We ran CHGNet 0.3.0 (machine-learned potential) on tetragonal Cu1 F1 Sr1 Te1 [P4/nmm, No. 129] (+2.4% uniaxial strain parallel to [100]) and found that its volume is 22 Å^3/atom. We ran CHGNet 0.3.0 (machine-learned potential) on rhombohedral Hg4 Mg1 S4 Se1 [R3m, No. 160] (under biaxial strain of +0.8% in the (0001) plane) (remark: without LO-TO splitting) and found that its maximum zone-center phonon frequency (no LO-TO splitting) is 301 cm^-1. When monoclinic S1 Te5 Zn6 [Cm, No. 8] (under biaxial strain of +1% in the (001) plane) is calculated with PET-MAD-S 1.6+D3(BJ) (machine-learned potential), the volume is 27 Å^3/atom. We ran HSE06 on monoclinic Cd1 Cu2 Pb1 S2 Se2 [C2, No. 5] and found that its calculated E_gap is 0.0 eV. When orthorhombic Co1 Ge2 [Cmce, No. 64] (under biaxial strain of +3% in the (100) plane) is calculated with PBEsol, the average DOS within approximately ±0.4 eV of the Fermi level is 0.492 states/eV per atom, the energy difference ΔE with respect to the unstrained lattice is 19.71 meV/atom and the half-trace of the in-plane stress tensor (compression negative) is 7.151 GPa. We ran HSE06 on hexagonal Fr1 Sc1 Te2 [P63/mmc, No. 194] and found that its volume is 37 Å^3/atom. When stannite-type Cu2ZnSiTe4 is calculated with PET-OMat-S (machine-learned potential), the volume is 27 Å^3/atom. When cubic Co1 Ge1 Mn1 Zr1 [F-43m, No. 216] (under biaxial strain of -1.5% in the (001) plane) is calculated with HSE06, the calculated E_gap is 1.2 eV. We ran r2SCAN on rhombohedral K1 Rh1 Te2 [R-3m, No. 166] and found that its effective mass of electrons is 0.25 m0. When monoclinic Ag1 Li3 O6 Sn2 [P21, No. 4] is calculated with r2SCAN, the volume is 14 Å^3/atom. We ran LDA on cubic In1 Ir1 Mg1 Zr1 [F-43m, No. 216] and found that its hole effective mass (harmonic mean over directions) is 0.551 m0, its Hill-averaged shear modulus GH is 53.86 GPa, its Hill Young's modulus EH is 144.5 GPa, its elastic stiffness coefficient c11 is 178.4 GPa and its elastic stiffness coefficient c12 is 139.0 GPa. We ran HSE06 on CdPbC4N4S4 [C2] and found that its ΔHf is 0.1 eV/atom.